Q: What does DFT-PBEsol give for Zr3Re2In (space group P4/mmm)?
A: The resistivity at 300 K of a square wire 8 nm wide is 37.5 μΩ cm.

Task: estimate the DFT-PBEsol result for hexagonal V4AlGeC2 (space group P-6m2).
Answer: resistivity at 300 K of a square wire 8 nm wide 20.1 μΩ cm

Task: estimate the DFT-PBEsol result for rhombohedral Zr2B2C (space group R-3m).
Answer: resistivity at 300 K of a square wire 8 nm wide 34.7 μΩ cm

Task: estimate the DFT-PBEsol result for hexagonal BaPdBi (space group P63/mmc).
Answer: resistivity at 300 K of a square wire 8 nm wide 64.2 μΩ cm